Co–Fe–B metallic glass (60 at.% Co, 28 at.% Fe and 12 at.% B) by r2SCAN meta-GGA (remark: a learned potential made the glass) → mass density (ρ) 8.210 g/cc, CN_avg 12.4, mean nearest-neighbour bond distance 2.472 angstrom, formation energy relative to the pure elements 0.0371 eV/atom
a-Si-Ba-O-N (cation ratio Si:Ba = 87:13, N/(N+O) = 0.55) by r2SCAN meta-GGA (remark: a learned potential made the glass) → static relative permittivity ε$_{r}$ 8.40
a-AlSiTiO$_{x}$ (Al:Si:Ti = 64:21:15) by r2SCAN meta-GGA (remark: a learned potential made the glass) → static relative permittivity ε$_{r}$ 8.70
a-HfGeNbSiO$_{x}$ (Hf:Ge:Nb:Si = 54:21:16:9) by r2SCAN meta-GGA (remark: a learned potential made the glass) → static relative permittivity ε$_{r}$ 14.3
a-SiGeLaO$_{x}$ (Si:Ge:La = 67:28:5) by r2SCAN+rVV10 (remark: a learned potential made the glass) → mass density (ρ) 2.898 g/cc, Young's modulus E 62.5 GPa, average number of nearest neighbors per cation 4.11, mean nearest-neighbour bond distance 1.712 angstrom, formation energy relative to the pure elements -2.65 eV/atom
amorphous B68H27N5 at 1.439 g/cm³ by r2SCAN+rVV10 (remark: a learned potential made the glass) → Young's modulus E 82.3 GPa, CN_avg 5.59, mean nearest-neighbour bond distance 1.767 angstrom, formation energy relative to the pure elements 0.00567 eV/atom, pressure (p) -1.5 GPa
a-SnZnMgO$_{x}$ (Sn:Zn:Mg = 54:26:20) by r2SCAN meta-GGA (remark: a learned potential made the glass) → static relative permittivity ε$_{r}$ 14.5
amorphous As50S43Te7 by r2SCAN+D3 (remark: a learned potential made the glass) → energy of formation (E$_{form}$) -0.0154 eV/atom
a-In–Ge–Te (18 at.% In, 50 at.% Ge and 32 at.% Te) by r2SCAN with HSE06's shift (remark: a learned potential made the glass) → n(1550 nm) 4.874
amorphous Zr63Al24Si13 oxide by r2SCAN+rVV10 (remark: a learned potential made the glass) → mass density (ρ) 4.630 g/cc, Young's modulus E 123 GPa, average number of nearest neighbors per cation 5.76, mean nearest-neighbour bond distance 2.028 angstrom, formation energy relative to the pure elements -3.46 eV/atom
amorphous In38Sn35Ge15W12 oxide by r2SCAN meta-GGA (remark: a learned potential made the glass) → static relative permittivity ε$_{r}$ 14.5
a-SiYO$_{x}$ (Si:Y = 82:18) by HSE06 hybrid DFT (remark: a learned potential made the glass) → calculated gap with tail states 5.93 eV
a-ZnGaWO$_{x}$ (Zn:Ga:W = 74:20:6) by r2SCAN meta-GGA (remark: a learned potential made the glass) → static relative permittivity ε$_{r}$ 12.7
a-LaScTiZrO$_{x}$ (La:Sc:Ti:Zr = 35:26:23:16) by r2SCAN+rVV10 (remark: a learned potential made the glass) → mass density (ρ) 5.086 g/cc, Young's modulus E 105 GPa, average number of nearest neighbors per cation 6.28, mean nearest-neighbour bond distance 2.236 angstrom, formation energy relative to the pure elements -3.68 eV/atom
a-Si-Mg-O-N (cation ratio Si:Mg = 57:43, N/(N+O) = 0.43) by r2SCAN+rVV10 (remark: a learned potential made the glass) → mass density (ρ) 2.869 g/cc, Young's modulus E 147 GPa, average number of nearest neighbors per cation 4.28, mean nearest-neighbour bond distance 1.868 angstrom, formation energy relative to the pure elements -2.15 eV/atom
a-Si-Al-Zr-O-N (cation ratio Si:Al:Zr = 64:28:8, N/(N+O) = 0.35) by r2SCAN+rVV10 (remark: a learned potential made the glass) → mass density (ρ) 3.090 g/cc, Young's modulus E 146 GPa, average number of nearest neighbors per cation 4.29, mean nearest-neighbour bond distance 1.785 angstrom, formation energy relative to the pure elements -2.33 eV/atom
a-Ge–Sb–Te–Se (21 at.% Ge, 10 at.% Sb, 36 at.% Te and 33 at.% Se) by r2SCAN meta-GGA (remark: a learned potential made the glass) → static relative permittivity ε$_{r}$ 21.8
a-SnInZrO$_{x}$ (Sn:In:Zr = 70:16:14) by r2SCAN+rVV10 (remark: a learned potential made the glass) → mass density (ρ) 6.376 g/cc, Young's modulus E 123 GPa, average number of nearest neighbors per cation 5.92, mean nearest-neighbour bond distance 2.093 angstrom, formation energy relative to the pure elements -2.01 eV/atom
a-AlMgLaNbO$_{x}$ (Al:Mg:La:Nb = 58:23:14:5) by r2SCAN with HSE06's shift (remark: a learned potential made the glass) → calculated Tauc gap energy E$_{T}$ 4.89 eV, n(633 nm) 1.772
a-HfAlTaO$_{x}$ (Hf:Al:Ta = 51:29:20) by r2SCAN+rVV10 (remark: a learned potential made the glass) → mass density (ρ) 7.511 g/cc, Young's modulus E 135 GPa, average number of nearest neighbors per cation 5.58, mean nearest-neighbour bond distance 1.999 angstrom, formation energy relative to the pure elements -3.43 eV/atom
amorphous Zr oxynitride with 8% N by r2SCAN+rVV10 (remark: a learned potential made the glass) → mass density (ρ) 5.432 g/cc, Young's modulus E 129 GPa, average number of nearest neighbors per cation 6.32, mean nearest-neighbour bond distance 2.130 angstrom, formation energy relative to the pure elements -3.45 eV/atom
a-Ge–Sb–Te–Se (20 at.% Ge, 15 at.% Sb, 37 at.% Te and 28 at.% Se) by r2SCAN+rVV10 (remark: a learned potential made the glass) → mass density (ρ) 5.177 g/cc, Young's modulus E 18.1 GPa, CN_avg 2.61, mean nearest-neighbour bond distance 2.625 angstrom, formation energy relative to the pure elements -0.0643 eV/atom
Co–B–P metallic glass (72 at.% Co, 12 at.% B and 16 at.% P) by r2SCAN meta-GGA (remark: a learned potential made the glass) → mass density (ρ) 7.898 g/cc, CN_avg 11.7, mean nearest-neighbour bond distance 2.419 angstrom, formation energy relative to the pure elements -0.101 eV/atom
a-YZrNbO$_{x}$ (Y:Zr:Nb = 55:30:15) by r2SCAN+rVV10 (remark: a learned potential made the glass) → mass density (ρ) 5.264 g/cc, Young's modulus E 123 GPa, average number of nearest neighbors per cation 6.45, mean nearest-neighbour bond distance 2.212 angstrom, formation energy relative to the pure elements -3.65 eV/atom
a-Ge–Si–As–Te (12 at.% Ge, 26 at.% Si, 14 at.% As and 48 at.% Te) by r2SCAN with HSE06's shift (remark: a learned potential made the glass) → n(1550 nm) 3.638
amorphous Hf60Al16Zr16Ta8 oxide by r2SCAN+rVV10 (remark: a learned potential made the glass) → mass density (ρ) 7.887 g/cc, Young's modulus E 145 GPa, average number of nearest neighbors per cation 6.07, mean nearest-neighbour bond distance 2.066 angstrom, formation energy relative to the pure elements -3.57 eV/atom
a-Ge–As–Se (24 at.% Ge, 12 at.% As and 64 at.% Se) by r2SCAN+D3 (remark: a learned potential made the glass) → energy of formation (E$_{form}$) -0.139 eV/atom
amorphous Si66Al21La7Zn6 oxide by r2SCAN meta-GGA (remark: a learned potential made the glass) → static relative permittivity ε$_{r}$ 5.86
a-Al$_{30.5}$Sr$_{7.2}$Zn$_{4.7}$O$_{57.6}$ by r2SCAN meta-GGA (remark: a learned potential made the glass) → static relative permittivity ε$_{r}$ 9.06
a-Ge–Si–Te (27 at.% Ge, 20 at.% Si and 53 at.% Te) by r2SCAN with HSE06's shift (remark: a learned potential made the glass; this method failed a lab check: Tauc gap, between like materials) → calculated Tauc gap energy E$_{T}$ 0.708 eV
a-TiTaNbO$_{x}$ (Ti:Ta:Nb = 60:21:19) by r2SCAN+rVV10 (remark: a learned potential made the glass) → mass density (ρ) 5.061 g/cc, Young's modulus E 107 GPa, average number of nearest neighbors per cation 5.55, mean nearest-neighbour bond distance 1.939 angstrom, formation energy relative to the pure elements -3.15 eV/atom
amorphous zinc indium gallium oxide (Zn$_{0.5}$In$_{0.29}$Ga$_{0.21}$O$_{1.25}$) by r2SCAN with HSE06's shift (remark: a learned potential made the glass) → n(633 nm) 2.054